First-principles data

We ran SOGGA on FrMnBi (No. 129) and found that its harmonic average of the effective mass of holes over crystal directions is 0.715 mₑ, its maximum site-projected spin moment is 3.891 μB and its orbital moment m_orb of the most strongly magnetic element is 0.100 μB. We ran BLYP on Rb2SiH6 (No. 225) and found that its harmonic average of the effective mass of holes over crystal directions is 1.697 mₑ, its G_VRH is 8.45 GPa, its aggregate Young's modulus Y (VRH) is 21.28 GPa, its C11 is 26.31 GPa and its C12 is 8.92 GPa. We ran DFT-r2SCAN on Cs2PuCl6 (dicesium hexachloroplutonate) (No. 164) (remark: doubtful) and found that its harmonic average of the effective mass of holes over crystal directions is 2.091 mₑ. We ran vdW-DF-cx on orthorhombic cadmium diphosphide and found that its harmonic average of the effective mass of holes over crystal directions is 0.529 mₑ. We ran HSEsol on Sr2CaNAs (No. 74) and found that its harmonic average of the effective mass of holes over crystal directions is 0.274 mₑ. When As4Te3S3 (Cm) (+2.4% biaxial strain in the (001) plane, other dimensions held) is calculated with r2SCAN+D3(BJ), the harmonic average of the effective mass of holes over crystal directions is 0.802 mₑ, the strain energy per atom is 6.658 meV/atom and the mean biaxial stress (tension positive) is 1.694 GPa. When MgZn2F6 (No. 162) is calculated with DFT-r2SCAN, the harmonic average of the effective mass of holes over crystal directions is 2.222 mₑ. When RbCaH3 (Pm-3m) (+0.8% biaxial strain in the (001) plane) is calculated with HSE03 (remark: doubtful), the harmonic average of the effective mass of holes over crystal directions is 1.863 mₑ. We ran DFT-PBEsol on Cd2BiSbO6 (No. 148) and found that its harmonic average of the effective mass of holes over crystal directions is 1.400 mₑ and its median optical transition energy is 5.916 eV. We ran r2SCAN+D3(BJ) on C16H8Br2P2O2 (No. 14) (remark: doubtful: the cells may differ in a second way, such as a distortion that only some of them made, so their differences needn't come from the stated change) and found that its harmonic average of the effective mass of holes over crystal directions is 0.682 mₑ. When Cd2Be3O5 (No. 119) is calculated with revTPSS (remark: doubtful), the harmonic average of the effective mass of holes over crystal directions is 0.696 mₑ. We ran TASK on C6H4BBrO2 (No. 15) (under biaxial strain of -0.75% in the (001) plane) (remark: doubtful) and found that its harmonic average of the effective mass of holes over crystal directions is 3.361 mₑ. We ran DFT-r2SCAN on Sr2Ca2Sb2Se (I4/mmm) (on the lattice of Sr2Ca2Sb2S) and found that its harmonic average of the effective mass of holes over crystal directions is 0.412 mₑ. When Ag2CdHfSSe3 (No. 38) is calculated with DFT-r2SCAN, the harmonic average of the effective mass of holes over crystal directions is 0.512 mₑ. When HfSn2PtS8 (No. 12) is calculated with DFT-r2SCAN (remark: doubtful), the harmonic average of the effective mass of holes over crystal directions is 0.979 mₑ. When Mg2In2Se3Te2 (No. 164) (fixed Mg2In2S3Te2 cell) is calculated with BEEF-vdW, the harmonic average of the effective mass of holes over crystal directions is 0.268 mₑ.